First-principles data

* YTh₃ (space group No. 221), neutral Th-on-Y antisite, 32-atom cell: DFT (PBEsol) mean density of states in a window of roughly ±0.4 eV centred on E_F 1.571 states/eV per atom
* Ni₆GaSn (space group No. 187), neutral Ni-site vacancy (site 1 of 2), 24-atom cell: DFT (PBE) mean density of states in a window of roughly ±0.4 eV centred on E_F 0.881 states/eV per atom